First-principles data

HSE06 predicts that a Be_Si center in α-quartz silicon(IV) oxide (charge -1, spin 1/2, about C1 symmetry, nucleus: O with 2 Si at 1.61 to 1.62 Å, 2.66 Å from the atom with the most spin) has a site-projected net spin of p character (PAW sphere) of 0.009 electrons.